According to DD-PBE0 on HSE06 geometries, the V_Ga–Sc_Ga pair in GaN (charge -1, spin 1, about Cs symmetry, nucleus: Sc with 4 N at 1.97 to 2.16 Å, part of the defect, 4.56 Å from the atom with the most spin) has a N↑ − N↓ in the atom's Voronoi cell of 0.004 electrons.
According to HSE06, C on Si's site next to P on Si's site in 4H-SiC (space group P63mc) (4H polytype, charge 0, spin 1/2, on the quasi-cubic site of Si and the quasi-cubic site of Si, about C1 symmetry, nucleus: Si with 4 C at 1.88 to 1.90 Å, 2.67 Å from the atom with the most spin) (remark: this charge is never the stable one) has a N↑ − N↓ in the atom's Voronoi cell of 0.034 electrons, a PAW-sphere s spin population of the atom of 0.006 electrons, a spin-up minus spin-down p occupation in the atom's PAW sphere of 0.007 electrons and a d-projected spin magnetization within the atom's PAW sphere of 0.007 electrons.
At the r²SCAN on HSE06 geometries level, the S_C–Al_C pair in C (space group Fd-3m, no. 227) (charge 0, spin 1/2, about Cs symmetry, nucleus: C with 4 C at 1.48 to 1.55 Å, 2.64 Å from the atom with the most spin, mean of 2 alike) shows a N↑ − N↓ in the atom's Voronoi cell of 0.023 electrons.
At the r²SCAN on HSE06 geometries level, Al on La's site next to F on O's site in hexagonal La2O3 (space group P-3m1) (charge 0, spin 1/2, on the O site with 6 La at a mean 2.73 Å, about C1 symmetry, nucleus: La with 6 O at 2.34 to 2.94 Å and 1 F at 2.72 Å, with the most spin) (remark: the cell is far too small for this state) shows a N↑ − N↓ in the atom's Voronoi cell of 0.137 electrons.